Simulation summary

* Mg2SnGeO6 (R3): r2SCAN+D3(BJ) (remark: doubtful: it includes the strain energy of another functional's geometry) E_form -2.4 eV/atom
* Ga2MgSc3 (P4/mmm): HSE06 hybrid DFT E_form -0.5 eV/atom